| Crystal | Symmetry | Case | Method | Result |
|---|---|---|---|---|
| TiCoPtGa | #119 | - | TM | DOS near EF (about ±0.2 eV) 0.341 states/eV per atom; mean Fermi speed 2.355 10⁵ m/s |
| CoAl4 | #139 | - | HSE06 | DOS near EF (about ±0.2 eV) 0.316 states/eV per atom |
| TiTa2VC2 | #6 | - | rev-vdW-DF2 | DOS near EF (about ±0.2 eV) 0.422 states/eV per atom |
| Pd2AgZn | #225 | at 16 gigapascals | HSE06 | DOS near EF (about ±0.2 eV) 0.119 states/eV per atom |
| ZrPtCuSn | #216 | - | rev-vdW-DF2 | DOS near EF (about ±0.2 eV) 0.417 states/eV per atom; mean Fermi speed 5.595 10⁵ m/s |
| PdCu5 | P-62m | on the lattice of PdZn5 | LDA | DOS near EF (about ±0.2 eV) 0.370 states/eV per atom |
| Ga3NAs2 | #156 | - | mBEEF | DOS near EF (about ±0.2 eV) 0.080 states/eV per atom |
| ZnCu2 | #227 | - | optPBE-vdW | DOS near EF (about ±0.2 eV) 0.346 states/eV per atom |
| DyPtSi3 | I4mm | - | PBEsol+SOC | DOS near EF (about ±0.2 eV) 1.496 states/eV per atom; largest single-site spin moment (m_max) 4.435 Bohr magnetons; maximum absolute m_orb over all atomic sites 2.900 Bohr magnetons |
| Pd2B | #58 | - | PBEsol+SOC | DOS near EF (about ±0.2 eV) 0.278 states/eV per atom |
| Pb2SiGe3 | #44 | - | r²SCAN | DOS near EF (about ±0.2 eV) 0.199 states/eV per atom |
| Ba2NiHg | #160 | keeping the Ba2NiZn lattice | LDA | DOS near EF (about ±0.2 eV) 0.809 states/eV per atom; mean Fermi speed 3.026 10⁵ m/s |
| Mo2RuCu | #225 | - | r²SCAN+rVV10 | DOS near EF (about ±0.2 eV) 1.260 states/eV per atom; mean Fermi speed 3.160 10⁵ m/s; intraband plasma frequency ωp (isotropic average) 5.636 eV; direction-averaged resistivity scaling figure of merit (ρ0λ) 6.460 10⁻¹⁶ Ω m² |
| CrIr3 | #221 | -0.75% (110) biaxial strain | v2-sregTM | DOS near EF (about ±0.2 eV) 0.691 states/eV per atom; mean Fermi speed 5.686 10⁵ m/s; DOS spin polarization near EF 43.31 %; largest single-site spin moment (m_max) 1.926 Bohr magnetons |
| YRu2Ga2B | P4/mmm | - | WC | DOS near EF (about ±0.2 eV) 0.332 states/eV per atom |
| MgSn5 | P-6m2 | - | PBEsol+D3 | DOS near EF (about ±0.2 eV) 0.501 states/eV per atom |